monoclinic iron sesquioxide (P21/m) by r2SCAN+U => formation energy -1.64 eV/atom [experiment: Fe2O3 (R-3c): formation enthalpy = -820 kJ/mol (heated to 1000 C)]
triclinic aluminum orthovanadate (P-1), non-spin-polarized by r²SCAN => formation energy -2.80 eV/atom
triclinic lithium nickel vanadium fluoride (LiNiVF7) (P-1) by r2SCAN+U => formation energy -2.83 eV/atom
hexagonal Li6BN3 (P63/m) by r²SCAN => formation energy -0.68 eV/atom